Simulation summary

Task: estimate the r²SCAN result for the (301) surface of MgZr8 (I4/mmm).
Answer: surface energy 1.56 J/m2

Q: What does Meep, on r²SCAN give for Ti3Fe5P4 (Pm)?
A: The wire-grid extinction ratio at 365 nm is 28.1 dB and the wire-grid transmittance at 365 nm is 65 %.

Task: estimate the r²SCAN result for monoclinic Hf3SnO8 (P2).
Answer: volume 12.2 Å³/atom

Q: What does r²SCAN give for Ge2Te3 (P-31m)?
A: The bulk modulus is 23 GPa.

Task: estimate the r²SCAN+rVV10 result for orthorhombic SrSCl (Cmce).
Answer: shear modulus 20 GPa and Young's modulus 52 GPa

Q: What does r²SCAN give for MgHgIn (P-62m)?
A: The net magnetic moment is 0.00 μB/atom.

Task: estimate the r²SCAN result for LiPd6Al (Fm-3m).
Answer: phonon-limited resistivity at 300 K 24.1 μΩ cm

Task: estimate the Boltzmann equation in the hybrid HSE06 result for monoclinic SrMo2O2(P2O7)2 (P21/c) (remark: without scattering by spins).
Answer: ratio of the best direction's lattice thermal conductivity to the worst's at 300 K by the Boltzmann equation in HSE06 1.09, lattice thermal conductivity in its worst direction at 300 K by the Boltzmann equation in HSE06 1.78 W/(m K) and mean lattice thermal conductivity in HSE06 at 300 K 1.87 W/(m K)

Task: estimate the HSE result for monoclinic Mg3Te2Se (Cc).
Answer: calculated least direct gap 3.20 eV and calculated band gap with spin-orbit coupling 2.98 eV

Task: estimate the ensemble Monte Carlo (on r²SCAN's valleys corrected by HSE06) result for CuScSe2 (C2/m) (remark: with imaginary phonons left out, with couplings borrowed from higher states).
Answer: fall of the electrons' velocity between the field of its maximum and twice that field 21 %, maximum drift velocity of electrons 0.59 10⁷ cm/s, field at which electrons reach 90% of their maximum velocity 150 kV/cm, electron mobility along the field by Monte Carlo 55 cm²/(V s), field at the electrons' peak velocity 230 kV/cm and mean energy of electrons at 20 kV/cm 0.043 eV

Task: estimate the HSE result for orthorhombic KLuZnTe3 (Cmcm).
Answer: calculated least direct gap 2.11 eV and calculated band gap with spin-orbit coupling 1.84 eV

Task: estimate the r²SCAN result for cubic Zr32C31 (Pm-3m).
Answer: net magnetic moment 0.00 μB/atom

Task: estimate the r²SCAN+rVV10 result for the (102) surface of Cd4Te2SeS (I-42m).
Answer: surface energy 0.41 J/m2

Task: estimate the r²SCAN result for triclinic Zr6RuO (P-1).
Answer: volume 19.2 Å³/atom

Q: What does r²SCAN give for monoclinic Sc5Se8 (C2/m)?
A: The plasma energy in r2SCAN is 1.99 eV, the resistivity at 300 K of a square wire 8 nm wide in r2SCAN is 99.2 μΩ cm, the phonon-limited resistivity at 77 K by Ziman's formula in r2SCAN is 11.18 μΩ cm, the Drude lifetime of the electrons at 300 K in r2SCAN is 17.2 fs, the rise of the phonon-limited resistivity with temperature at 300 K in r2SCAN is 0.365 % per K and the ratio of the highest to the lowest resistivity by direction is 1.79.

Q: What does HSE06+D3 give for InP?
A: The formation energy is -0.29 eV/atom.
In experiments on it, the formation enthalpy is -22 kcal/mol (sphalerite, 298 K).